reaction TiClBr3(g) + e⁻ → TiBr3(g) + Cl⁻(g) by ωB97M-V//ωB97X-D3(BJ) (remark: not checked against measurements; unsure, as CCSD(T) disagrees) -> 0 K thermochemical threshold energy 0.01 eV